Simulation summary

Q: What does r2SCAN meta-GGA give for V3Ta5 [P4/mmm, tetragonal] (-1% biaxial strain in the (001) plane)?
A: The ε_zz (z normal to the (001) plane) is 1.126 %.

Task: estimate the GGA-PBEsol result for ScMnPt2 [P4/mmm] (-3.6% biaxial strain in the (001) plane).
Answer: ε_zz (z normal to the (001) plane) 3.699 %

Task: estimate the r2SCAN meta-GGA result for ordered In0.75Ga0.25As0.75P0.25 [P4/mmm, tetragonal] (+1.2% biaxial strain in the (001) plane).
Answer: ε_zz (z normal to the (001) plane) -0.588 %

Task: estimate the GGA-PBEsol result for Fe6PtPdNi2 [P4mm, tetragonal] (-1.5% biaxial strain in the (001) plane).
Answer: ε_zz (z normal to the (001) plane) 2.022 %

Task: estimate the HSE06 hybrid DFT result for pyrolusite (MnO2) (+1.5% biaxial strain in the (001) plane).
Answer: ε_zz (z normal to the (001) plane) -0.873 %

Q: What does r2SCAN meta-GGA give for Pt2Pd8MgInGe2 [I4/mmm, tetragonal] (+1.2% biaxial strain in the (001) plane)?
A: The ε_zz (z normal to the (001) plane) is -1.571 %.

Task: estimate the HSE06 hybrid DFT result for ordered Sc0.2Al0.4Ga0.4N [I-4m2, tetragonal] (+1% biaxial strain in the (001) plane).
Answer: ε_zz (z normal to the (001) plane) -1.158 %

Task: estimate the r2SCAN meta-GGA result for Pb2CdSnS4 [P4mm, tetragonal] (+1.5% biaxial strain in the (001) plane).
Answer: ε_zz (z normal to the (001) plane) -0.645 %

Task: estimate the GGA-PBEsol result for Yb2Eu2Bi2O [I4/mmm] (+4.5% biaxial strain in the (001) plane).
Answer: ε_zz (z normal to the (001) plane) -1.987 %

Task: estimate the r2SCAN meta-GGA result for Hf2Ti2MoIr3 [I-4m2, tetragonal] (-0.5% biaxial strain in the (001) plane).
Answer: ε_zz (z normal to the (001) plane) 0.388 %

Task: estimate the HSE06 hybrid DFT result for Ba2MgS2Br2 [I4/mmm, tetragonal] (+2.4% biaxial strain in the (001) plane).
Answer: ε_zz (z normal to the (001) plane) -1.519 %

Task: estimate the r2SCAN meta-GGA result for Sr4In3AuN4 [I4mm, tetragonal] (-1.5% biaxial strain in the (001) plane).
Answer: ε_zz (z normal to the (001) plane) 0.873 %

Task: estimate the HSE06 hybrid DFT result for InN [P4_2/mnm, tetragonal] (-1.5% biaxial strain in the (001) plane).
Answer: ε_zz (z normal to the (001) plane) 1.280 %

Task: estimate the GGA-PBEsol result for Ti2Co3Al [P4/mmm, tetragonal] (-1.5% biaxial strain in the (001) plane).
Answer: ε_zz (z normal to the (001) plane) 1.623 %

Task: estimate the rVV10 result for C17H15NO4 [P1, triclinic] (-2% biaxial strain in the (001) plane).
Answer: ε_zz (z normal to the (001) plane) 3.200 %

Task: estimate the r2SCAN meta-GGA result for ordered RhIn0.25Al0.75 [P4/mmm, tetragonal] (-1% biaxial strain in the (001) plane).
Answer: ε_zz (z normal to the (001) plane) 1.737 %